Simulation summary

1. GaP, nearest-neighbor Te(P)–Vac(Ga) pair, in its lowest form at each charge: HSE06 (remark: it may have changed its form; not checked against measurements) change in defect formation energy at -2% biaxial strain in the (001) plane, most favorable orientation, charge state -1, Fermi level at the VBM -151 meV
2. rock-salt ZrN [Fm-3m], point defect Pd(Zr): PBEsol (remark: a doubtful electronic state; it may have changed its form; not checked against measurements) ΔEf at -2% biaxial strain in the (001) plane, lowest-energy defect orientation -16 meV